formula  system  method  remark  log10 of the rate constant of the reaction from the adsorbed state in s⁻¹ (400 °C)
amorphous SiO2 with 4.1 OH per 100 Å² of surface  reaction [C2H3O2]* + MoO2Br2 → Br* + [C2H3O2]MoO2Br at a full inhibitor layer of acetic acid (bound by AcOH + OH* → C2H3O2* + H2O; 3.4 per nm²), at a gas pressure of 10 Pa, in a 1.45 nm² simulation cell  transition-state theory on optB88-vdW//r²SCAN+rVV10  not checked against measurements; a higher saddle may lie on the way; an unconfirmed saddle; one patch of a glass that a learned potential made; the slab has a lower form; with estimated vibrations  -0.4